Sr3Ga2O6 (I4/mmm) was studied in DFT (r2SCAN), where its electron DOS mass m_de equals 0.43 m_0, its N_c at 300 K equals 7.1e+18 cm⁻³, its energy separation between the two lowest conduction bands equals 1.56 eV, its valence-band hole effective mass equals 1.2 m_0, its hole DOS effective mass equals 2.3 m_0 and its N_v at 300 K equals 8.5e+19 cm⁻³.